First-principles data

Q: What does ωB97X-D3(BJ) give for the gas-phase ligand exchange Ir(MeCp)(cod) + Al(CH3)3 → Ir(CH3)(cod) + Al(MeCp)(CH3)2 (cod: 1,5-cyclooctadiene)?
A: The internuclear separation of the reacting Ir–C bond in the first reactant is 2.20 Å, the Ir-C Mayer BO (reacting bond, reactant 1) is 1.95, the first reactant's Hirshfeld charge on iridium is 0.19 e, the length of the reacting Al–C bond in the second reactant is 1.96 Å, the Mayer bond order in reactant 2 of the Al–C bond involved in the reaction is 1.05 and the Al Hirshfeld charge (reactant 2) is 0.59 e.

Task: estimate the ωB97M-V/C-PCM//B3LYP-D4 result for the reaction H₂O + In(OH)₂(NHIn(OH)₂(H₂O))(H₂O) → In(OH)₂(NH₂)(H₂O) + In(OH)₃(H₂O) in water (1 M in pure H2O, no dissociation, no explicit solvent waters) (remark: checked against only a few measurements).
Answer: Gibbs free energy of reaction at 25 °C -0.1 kJ mol⁻¹

Task: estimate the PBEsol on r²SCAN+rVV10 geometries result for a freestanding (001)-oriented HfO₂ thin film 6 cation layers thick, cut from the ferroelectric orthorhombic Pca2_1 phase (polar axis c, 1×2 cell, with 2 × (OH⁻ added on the positive face and H⁺ added on the negative face), doped with 1 Y for Hf and 1 interstitial H per 52 Å² cell, dopants in the outermost cation layer at the polarization's negative face) (remark: not checked against measurements; sensitive to the arrangement of H).
Answer: doping-induced change in the vacuum level difference (positive polar surface minus negative polar surface) 0.16 eV

Q: What does HSE06-D3(BJ)//r²SCAN+rVV10 with a CCSD(T) cluster correction give for the etch step (*O)2SiF2 + HF(g) + HF(g) → (*O)SiF3 + *OH + HF(g) (HF breaking the Si-O back bond, with a second HF as the proton's relay; once the site has reacted with 1 HF) on SiO₂ (amorphous, free surface OH: 1.4 nm⁻²) (Si site, starting coordination 2 F (1.58, 1.58 Å) + 2 O (1.59, 1.60 Å), rupture of the 1.60 Å bond, lateral cell area 1.45 nm²) (remark: not checked against measurements; a better way to the gas may need less; one patch of a glass that a learned potential made; one site of one small amorphous model; the surface is metastable, as it has a lower form)?
A: The E_des of the gaseous product is 0.44 eV.

Task: estimate the transition-state theory on r²SCAN+rVV10 (no better than guessing on published processes) result for the initial uptake of dicarbonyl(methylcyclopentadienyl)(nitrosyl)molybdenum with no inhibitor on bare TiN(100) vs. amorphous SiO₂ (4.1 OH nm⁻²) (p_precursor = 10 Pa) (remark: this method missed its lab check on sticking probabilities; first steps on ideal surfaces, not a film's selectivity; one patch of a glass that a learned potential made; the slab has a lower form; this approach missed its lab check on selectivity; uptake on TiN(100) may be too high).
Answer: lg of the uptake rate on TiN(100) relative to that on SiO₂, at 150 °C 13.4, lg of the uptake rate on TiN(100) relative to that on SiO₂, at 250 °C 11.8 and lg of the uptake rate on TiN(100) relative to that on SiO₂, at 350 °C 10.7

Task: estimate the BEEF-vdW on rev-vdW-DF2 geometries result for an ordered monolayer of the alcohol C18H38O (R-OH → RO* + ½ H2, R = octadecyl) on bare W(110) (4.72 molecules per nm², 1 per cell) (remark: this kind of calculation missed its lab check; such changes were mostly too negative).
Answer: WF shift vs. uncoated substrate -2.32 eV

Q: What does harmonic transition-state theory on rev-vdW-DF2 give for the reaction MoCp(CO)2(NO)* → Mo(cyclo[CCHCHCHCH])(CO)2(NO)* + H* on Mo(110) precovered with 1.7 (Cp) per nm² (in-plane cell area 1.75 nm²) (remark: this method missed its lab check on clean surfaces' barriers; the barrier may be too high, as the path starts above the reactants' lowest state; may be too fast, as any rise to the separated fragments isn't counted)?
A: The base-10 logarithm of the reaction probability per incident gas molecule at 300 °C, if not blocked by the layer is 0.0.

Task: estimate the one-shot HSE06 on r²SCAN+rVV10 orbitals and geometries result for a freestanding (100)-oriented Hf₀.₅Zr₀.₅O₂ thin film 2 cation layers thick, cut from the ferroelectric orthorhombic Pca2_1 phase (polar axis: c, ordering: alternate Hf and Zr planes, adsorbates: none, face labels: by as-cut polarization) (remark: not checked against measurements).
Answer: E_rel of the parent crystal (reference: bulk monoclinic P21/c) 66.1 meV per cation

Task: estimate the a mean-field microkinetic model on RPBE//rev-vdW-DF2 (worse than guessing on published processes) result for Ru growth on Ru(0001) by thermal ALD, half-cycle A: RuCl₄, half-cycle B: N₂H₄ (doses: 10 Pa for 2 s then 100 Pa for 10 s, with 5 s purges) (remark: this model missed its lab check; depends on steps whose barriers are unknown; no growth of Ru; that may be false, as this functional puts deposition too far uphill).
Answer: net GPC (Ru, 100 °C) 0.00 atoms/nm², net GPC (Ru, 200 °C) 0.00 atoms/nm² and net GPC (Ru, 300 °C) 0.0093 atoms/nm²

Task: estimate the HSE06 result for an O vacancy holding one H (charge 0; as H on metal; the missing O was bonded to 2 Ga and 1 Zn; nearest metals Zn at 2.1 Å, In at 2.1 Å, In at 2.5 Å, Ga at 3.2 Å and Ga at 3.6 Å) in amorphous oxide with a metal composition of In:Ga:Zn = 2:3:1 (remark: not checked against measurements; a learned potential made the glass).
Answer: relative energy E_rel (zero at the mean of the two neighboring charge states, positive for a never-stable form) 0.81 eV

Q: What does PBEsol give for the (213) twin boundary in C11b MoSi2 (remark: not checked against measurements)?
A: The work of separation of the interface is 4.40 J m⁻².

Q: What does r²SCAN ΔSCF give for the metal atom (of those within 4 Å) whose 1s level changes most at interstitial H (charge +1) in amorphous In-Ga-Zn oxide (In:Ga:Zn = 4:2:3) (remark: not checked against measurements; a learned potential made the glass; without the cell's charged background, about 0.2 eV higher per unit of positive charge; some sites aren't minima in HSE06; some sites include a lasting rearrangement of the glass)?
A: The average In 3d chemical shift at 9 indium sites from the mean indium binding energy in the defect-free film is 0.14 eV, the minimum In 3d core-level shift (CLS) across 9 In sites, referenced to the mean In binding energy in the defect-free film is -0.42 eV, the In 3d core-level shift (CLS) from the mean In 3d BE of the defect-free film, maximum across the 9 sites that are In is 0.39 eV, the site-averaged In 3d CLS in 5-fold oxygen coordination (5 sites, site BE minus mean In BE in the defect-free film) is 0.14 eV and the site-averaged In 3d CLS in 6-fold oxygen coordination (3 sites, site BE minus mean In BE in the defect-free film) is 0.06 eV.

Q: What does r2SCAN give for the substitutional Ru-Cl pair (both on Cu sites) in copper (space group Fm3̄m) (108-site cell, d_pair = 3.86 Å, site-to-site distance 3.57 Å, 4 host neighbors in common) (remark: this method missed its lab check on indium's pairs in Cu and Ag; the interaction reaches far, so further shells and periodic images may matter; may not be converged with the k-mesh)?
A: The E_b (positive if bound) is -0.028 eV.

Task: estimate the transition-state theory with Eckart tunneling on PBE0-D3(BJ)//ωB97X-D3(BJ) result for the gas-phase protolysis BCl3 + CH3CH(CH3)OH → BCl2OCH(CH3)2 + HCl (remark: the same calculation in ωB97M-V missed its lab check on rates).
Answer: decadic logarithm of the reaction rate constant in cm³ per molecule per second at 100 °C in the high-pressure limit -16.2, decadic logarithm of the reaction rate constant in cm³ per molecule per second at 200 °C in the high-pressure limit -15.9, decadic logarithm of the reaction rate constant in cm³ per molecule per second at 300 °C in the high-pressure limit -15.7 and decadic logarithm of the reaction rate constant in cm³ per molecule per second at 400 °C in the high-pressure limit -15.5

Q: What does RPA@PBEsol//r²SCAN+rVV10 give for BCl₃(ads) on surface-fluorinated α-phase Al₂O₃(0001) with 15.3 bridging F per 100 Å² (not dissociated, surface concentration 0.73E14 cm-2) (remark: not checked against measurements)?
A: The adsorption energy, negative when adsorption is favourable is -0.20 eV.

Q: What does r2SCAN give for an O atom (bonded to 1 In and 3 Zn; 3.85 Å from the defect) at interstitial H (charge +1; as a hydroxyl; nearest metals Ga at 2.4 Å, Ga at 2.5 Å, In at 2.7 Å, Ga at 2.8 Å and In at 3.5 Å) in low-density a-InGaZnO₄ model with ρ = 5.53 g·cm⁻³ (remark: such values missed their lab check; a learned potential made the glass)?
A: The ¹⁷O quadrupolar coupling constant C_Q is -2.37 MHz and the η_Q is 0.74.

Task: estimate the RPBE//rev-vdW-DF2 result for the reaction NbH3(cyclo[CCHCHCHCH])(Cp)* → NbH3(Cp)* + cyclo[CCHCHCHCH]* on Si-terminated NbSi2(10-12) (remark: this method puts whole depositions too far uphill; the surface itself rearranges).
Answer: energy of reaction with all species adsorbed separately -0.93 eV

Q: What does ωB97X-D3(BJ) give for gaseous ReO3(OH)⁻ (doublet, anion of: hydroxotrioxorhenium)?
A: The max. Hirshfeld spin on one terminal O atom at the central Re is 0.26 and the OH ligand Hirshfeld spin population is 0.07.

Q: What does r²SCAN+rVV10 give for Ni_4 on clean W-terminated WC(0001) (most stable isomer not lying flat on the surface)?
A: The minimum Ni–Ni distance within the cluster is 2.34 Å, the shortest bond length to surface W is 2.44 Å, the Bader charge transfer from the cluster to the support (positive when the cluster loses electrons) is -1.04 e, the net spin magnetization of the cluster by Hirshfeld partitioning is 2.0 μB and the cluster adhesion energy referenced to the unrelaxed gas-phase cluster in its supported shape (positive means bound) is 10.53 eV.

Q: What does r²SCAN-D4//ωB97X-D3(BJ) give for the gas-phase ligand exchange TiF4 + SiH2I2 → TiF3I + SiH2FI (remark: not checked against measurements)?
A: The enthalpy of reaction at 298 K is -15.6 kJ mol⁻¹.

Task: estimate the PBE0-D3(BJ) result for the gas-phase reaction Te(SiMe3)Cl → TeCl + SiMe3 (remark: spin-orbit coupling is treated only roughly).
Answer: bond dissociation enthalpy at 298 K 271.6 kJ mol⁻¹ and ΔS_rxn at 298 K and 1 bar 156 J/(mol K)

Task: estimate the PBE0-D3(BJ)//ωB97X-D3(BJ) result for gaseous Co(tBu-dad) (name: (1,4-di-tert-butyl-1,4-diazabutadiene)cobalt) (remark: not checked against measurements; a ground state's spin is unsure; not a one-electron transition, so may not be a spectrum's first strong band).
Answer: electron affinity at the fixed neutral geometry 0.69 eV

Q: What does transition-state theory on CCSD(T)//PBE0-D3(BJ) with Lindemann falloff give for the gas-phase reaction AlHBr2 → AlBr + HBr (remark: the same calculation in ωB97M-V missed its lab check on main-group rates)?
A: The log10 k (s⁻¹) at 300 °C in 100 Pa N₂ is -12.6.

Task: estimate the r²SCAN+rVV10 result for Mg-alloyed SrHfO₃ perovskite with 1 Mg on the Sr sublattice per 8 formula units (stress-free, space group Pm, pseudocubic axes a ≤ b ≤ c) (remark: this method missed its lab check).
Answer: soft TO mode frequency for E ∥ a 255 cm-1, soft phonon frequency for polarization along b 187 cm-1, soft-mode wavenumber along c 195 cm-1, Δε_soft/ε_ion along a 0.13, relative contribution of the soft mode to the lattice dielectric constant along b 0.13 and Δε_soft/ε_ion along c 0.22